Computed values

With LAK on r2SCAN geometries, we obtain for an O atom (bonded to 3 In; 3.41 Å from the defect) at interstitial H (charge -1; as H on metal; nearest metals In at 1.8 Å, In at 1.9 Å, Ga at 3.1 Å, Ga at 3.2 Å and Zn at 3.4 Å) in amorphous-phase InGaZnO4 (remark: such values missed their lab check; a learned potential made the glass; usually not the lowest form at this charge; includes a lasting rearrangement of the glass) an oxygen-17 quadrupolar coupling C_Q of 5.71 MHz.
With r2SCAN+rVV10, we obtain for Mo(NMe2)4 adsorbed on W(110), with half a layer of O in threefold hollows (2×1) (coverage 0.88 per nm², intact) an E_def,surf of 0.90 eV, an energy cost of distorting the adsorbate from its free geometry to its adsorbed geometry of 3.01 eV, a ΔE_int of the deformed adsorbate and slab of -6.38 eV and a change in nonlocal dispersion energy on adsorption of -1.44 eV.
Calculations on TaF5 adsorbed on amorphous HfO2 with 6.7 OH per nm² (coverage 0.84 per nm², intact) with r2SCAN+rVV10 (remark: one small patch, and a learned potential made the glass) yield a shortest bond from adsorbate F to surface Hf of 2.15 angstrom, a shortest bond from adsorbate Ta to surface O of 2.10 angstrom, a shortest donor-H-to-acceptor distance in O-H···F hydrogen bonds from the surface of 2.19 angstrom and a largest Ta-F bond length change upon adsorption of 0.236 angstrom.
Calculations on wurtzite AlN doped with Sc (16.7% of all cation sites), with the dopants restricted to alternating c-planes (unstrained Al40Sc8N48 supercell) with DFT (r2SCAN) yield a lattice constant a of 3.181 angstrom and a lattice constant c of 5.025 angstrom.
Calculations on the aqueous cleavage of the In-Sb bond of In(OH)2(H2O)-SbH2 (a cluster model of InSb) by HCl (3 further explicit waters, etchant at 1 mol/L, its parts already together, a path on which the metal first binds the new group) with ωB97M-V/SMD//B3LYP-D4 (remark: this method missed its lab check; the change with temperature is unreliable; the metal has fewer neighbors than in many solids, so may react far more easily than its film; the metal may hold too few waters; ωB97M-V's barriers on metals are below measured ones) yield an activation free energy at 80 °C (largest rise from the reactants or any earlier minimum) of 134.9 kJ mol⁻¹ and a per-bond log10 TST rate (rate in s⁻¹) for 1 M preassociated etchant at T = 80 °C of -7.1.
Calculations on a substitutional nickel impurity on a host site 0.7 Å below the stepped (321) face of molybdenum with r2SCAN+rVV10 on rescaled rev-vdW-DF2 geometries (remark: the same calculation in rev-vdW-DF2 missed its lab check on pure metals) yield a formation energy of substitutional Ni with respect to elemental solid Mo and ferromagnetic bulk Ni of 0.17 eV and a segregation energy E_seg with respect to the same type of site at a depth of 4.0 Å (negative if this site is favoured) of -0.83 eV.
Calculations on NiSi (Pnma) (MnP-type structure, axes b < a < c, in compression along [001], other stresses relaxed) with DFT (r2SCAN) yield a strain perpendicular to both the compression axis and [100] at 10% axial shortening of 7.5 %.
Calculations on the reaction H2O(g) → OH* + H* (dissociative adsorption; OH goes to the Si atom and H to the C atom) at an atom of a step's edge and a top atom bonded to it (bare Si and bare C) on 4H-SiC(000-1) with bilayer-height steps and H termination away from the reaction site (2.62 nm² simulation cell) with transition-state theory on HSE06-D3(BJ)//r2SCAN+rVV10 (remark: r2SCAN+rVV10 missed its lab check on barriers) yield a log10 of the gas-surface reaction rate in s⁻¹ per free site at a reactant gas pressure of 1 Torr and 1350 °C of 4.7, a log10 of the gas-surface reaction rate in s⁻¹ per free site at a reactant gas pressure of 1 Torr and 1600 °C of 4.5, a log10 k (s⁻¹) for barrier crossing from the adsorbed state, 1350 °C of 12.6 and a log10 k (s⁻¹) for barrier crossing from the adsorbed state, 1600 °C of 12.6.
With transition-state theory on HSE06-D3(BJ)//r2SCAN+rVV10, we obtain for the reaction [C6H6N]* + Ru(tmm)(CO)3 → [C6H6N]Ru(tmm)(CO)2* + CO (Ru(tmm)(CO)3 = tricarbonyl(trimethylenemethane)ruthenium) at a full inhibitor layer of aniline (bound by aniline → C6H6N* + H*; 1.4 per nm²), less one molecule per cell, on dried amorphous SiO2, with strained, exposed Si and 1.4 free OH per nm² (1.45 nm² cell, gas at 10 Pa) (remark: not checked against measurements; an unconfirmed saddle; one patch of a glass that a learned potential made; the separated products may be too high; the slab has a lower form; with estimated vibrations) a log10(net TOF / s⁻¹) at 150 °C, without competing reactions of -18.2, a log10(net TOF / s⁻¹) at 250 °C, without competing reactions of -14.9 and a log10(net TOF / s⁻¹) at 350 °C, without competing reactions of -12.7.
With r2SCAN+rVV10//rev-vdW-DF2, we obtain for the surface reaction CH2CHCCH2O_ads → CHCHCCH2O_ads + H_ads on single-crystal Ru(10-15) (remark: the same calculation in rev-vdW-DF2 missed its lab check) an intrinsic activation energy of the surface step, from the adsorbed reactant of 0.24 eV.
Calculations on the gas-phase reaction Ru(C6H6)(C4H6) → Ru(C6H6) + butadiene (C4H6: butadiene) with a collision-limit estimate on r2SCAN-D4//PBE0-D3(BJ) (remark: not checked against measurements) yield a log₁₀ of the upper-bound high-pressure-limit rate coefficient in s⁻¹ at 200 °C of -19.1, a log₁₀ of the upper-bound high-pressure-limit rate coefficient in s⁻¹ at 300 °C of -12.3 and a log₁₀ of the upper-bound high-pressure-limit rate coefficient in s⁻¹ at 400 °C of -7.5.
With a collision-limit estimate on ωB97M-V//PBE0-D3(BJ) with Lindemann falloff, we obtain for the gas-phase reaction Al(iPr-amd)Cl2 → Al(iPr-amd)Cl + Cl (iPr-amd: N,N'-diisopropylacetamidinate) (remark: not checked against measurements) an upper-limit log10 k (k in s⁻¹) at 300 °C with 100 Pa of N2 as bath gas of -31.6.